First-principles data

| Compound | Symmetry | Theory | Result |
|---|---|---|---|
| orthorhombic CsHo2Ag3Te5 | No. 63 | r2SCAN+rVV10 | tellurium 5s band centre (filled states only, valence band top at zero) -11.22 eV; number of electrons in occupied 5p states per Te atom 4.8; tellurium 5p band centre (filled states only, valence band top at zero) -2.60 eV |
| monoclinic Nb2Mn3Fe | No. 5 | r²SCAN | electric field gradient V_zz at Nb -2.44 ×10²¹ V/m²; η_Q(Nb) 0.33; abs(C_Q) for Nb 18.9 MHz; highest ν_NQR(Nb) 3.11 MHz; electric field gradient V_zz at Fe -3.54 ×10²¹ V/m²; η_Q(Fe) 0.18 |
| tetragonal TaVNi14 | No. 123 | r²SCAN | plasma frequency ω_p 2.64 eV; root-mean-square Fermi velocity 1.91 ×10⁵ m/s; product of resistivity and mean free path 18.0 ×10⁻¹⁶ Ω m²; lowest Drude plasma frequency 1.95 eV; largest principal plasma frequency 2.92 eV; ρλ product along the best axis 15.4 ×10⁻¹⁶ Ω m² |
| monoclinic SrCa4Ag2 | No. 11 | r²SCAN | density of states at the Fermi level 0.83 per eV per atom |
| tetragonal NH4LaCl4 | No. 88 | r²SCAN | closest N–H contact distance 1.03 Å; closest H–Cl contact distance 2.23 Å; closest La–Cl contact distance 2.95 Å |
| monoclinic Ag6Zn5Sn | No. 10 | r²SCAN | cell volume per atom 16.5 Å³ per atom |
| cubic ZrRhPtIn | No. 216 | r²SCAN | real part ε_1 of the complex permittivity for 633 nm light 6.1; imaginary part of the dielectric constant at a wavelength of 633 nm 11 |
| monoclinic Sr2CrO5 | No. 12 | r²SCAN | electron effective mass m* 11.00 m_0 |
| monoclinic K3MoF7 | No. 8 | r2SCAN+U | calculated bandgap energy 3.53 eV |
| cubic HfTiMoCo | No. 216 | r²SCAN | E_f -0.14 eV atom⁻¹ |
| orthorhombic La7Co2Bi3 | No. 65 | r2SCAN+rVV10 | plasma frequency ω_p 2.45 eV; root-mean-square Fermi velocity 3.27 ×10⁵ m/s; product of resistivity and mean free path 29.7 ×10⁻¹⁶ Ω m²; lowest Drude plasma frequency 1.77 eV; largest principal plasma frequency 3.05 eV; ρλ product along the best axis 20.9 ×10⁻¹⁶ Ω m² |
| monoclinic Y6SnGe2Se3 | No. 12 | HSE | calculated bandgap energy 0.00 eV |